Computed values

compound, system, method, remark, stable charge across the gap of amorphous In3GaZn2O8 [e]
F-decorated O vacancy near the interface of amorphous Al₂O₃ on amorphous In₃GaZn₂O₈, "5.2 Å deep in a-Al₂O₃, measured from interface 1", HSE06, one site in one model; shallow levels aren't counted, 1
interstitial-type H defect near the boundary of non-crystalline HfO₂ on non-crystalline In₃GaZn₂O₈, "distance to interface 1 = 3.0 Å, in a-In₃GaZn₂O₈, CN(O) = 1 at q = +1, CN(Hf) = 1 and CN(Zn) = 1 at q = -1", r2SCAN, one site in one model; shallow levels aren't counted, 1